MgScCuP₂ (P3m1) by rev-vdW-DF2 → calculated energy band gap 0.00 eV
CrGe4 (Im-3m) by hybrid DFT (HSE06) → calculated energy band gap 0.00 eV
HfGaSe (P4/nmm) by hybrid DFT (HSE06) → calculated energy band gap 0.00 eV
WCoIr (Imm2) by WC → calculated energy band gap 0.00 eV